{"compound": "(0 1 0)-oriented monoclinic Sc3PTe surface", "space_group": "P21/m", "system": "7.8 Å slab", "method": "HISS+SOC", "remark": "doubtful: it includes the strain energy of another functional's geometry", "surface energy [J/m2]": 1.34}
{"compound": "(1 1 1)-oriented cubic Ag3Te surface", "space_group": "Pm-3m", "system": "9.8 Å slab", "method": "DFT-r2SCAN", "surface energy [J/m2]": 0.42}
{"compound": "(0 0 1)-oriented orthorhombic RuGa2 surface", "space_group": "Fddd", "system": "13.0 Å slab", "method": "DFT (LDA)", "remark": "doubtful: it includes the strain energy of another functional's geometry", "surface energy [J/m2]": 2.08}
{"compound": "(1 0 0)-oriented tetragonal SrMg2SnSi surface", "space_group": "I4mm", "system": "9.2 Å slab", "method": "PET-MAD-S 1.6 (machine-learned potential)", "surface energy [J/m2]": 0.94}
{"compound": "(1 0 1)-oriented tetragonal HfZr2Ga2 surface", "space_group": "P4/mbm", "system": "11.5 Å slab", "method": "optB88-vdW", "remark": "doubtful: it includes the strain energy of another functional's geometry", "surface energy [J/m2]": 2.00}
{"compound": "(1 0 0)-oriented tetragonal B2NP surface", "space_group": "P-4m2", "system": "7.2 Å slab", "method": "PET-OMat-S (machine-learned potential)", "surface energy [J/m2]": 1.24}
{"compound": "Sc3Pd7", "space_group": "C2/m", "system": "(100) surface, 7.0 Å film", "method": "DFT-PBEsol", "surface energy [J/m2]": 1.62}
{"compound": "(11-20)-oriented rhombohedral Sc4Ir3Ag surface", "space_group": "R-3m", "system": "11.4 Å slab", "method": "DFT-PBEsol", "surface energy [J/m2]": 1.63}
{"compound": "(0 0 1)-oriented tetragonal AuAl surface", "space_group": "P4/nmm", "system": "21.0 Å slab", "method": "PET-MAD-S 1.6 (machine-learned potential)", "surface energy [J/m2]": 0.71}
{"compound": "(1 0 0)-oriented tetragonal AgCuAl surface", "space_group": "I4mm", "system": "6.3 Å slab", "method": "DFT-r2SCAN", "surface energy [J/m2]": 1.43}
{"compound": "(1 1 0)-oriented tetragonal SrMg2Y surface", "space_group": "P4/mmm", "system": "13.9 Å slab", "method": "MACE-MPA-0 (machine-learned potential)", "surface energy [J/m2]": 0.58}
{"compound": "Co2NiB", "space_group": "I-4", "system": "(100) surface, 8.4 Å film", "method": "DFT-HSE06", "remark": "doubtful: it includes the strain energy of another functional's geometry", "surface energy [J/m2]": 2.06}
{"compound": "(1 1 0)-oriented tetragonal Ti3Co2 surface", "space_group": "P4/mmm", "system": "6.2 Å slab", "method": "DFT-r2SCAN", "remark": "doubtful", "surface energy [J/m2]": 2.16}
{"compound": "NbCoSi", "space_group": "P4/nmm", "system": "(001) surface, 6.2 Å film", "method": "DFT-PBEsol", "surface energy [J/m2]": 2.56}
{"compound": "(11-20)-oriented rhombohedral Cu4GaTe5 surface", "space_group": "R3m", "system": "8.3 Å slab", "method": "DFT-PBEsol", "surface energy [J/m2]": 0.41}
{"compound": "(1 1 0)-oriented cubic Cs2MnCl6 surface", "space_group": "Fm-3m", "system": "10.7 Å slab", "method": "DFT-PBEsol", "surface energy [J/m2]": 0.11}